amorphous HfO2–TiO2–La2O3 (80.4 mol% HfO2, 13.8 mol% TiO2, 5.8 mol% La2O3)
functional: r2SCAN+rVV10
remark: a learned potential made the glass
electronic dielectric constant: 4.53
static dielectric constant: 21.5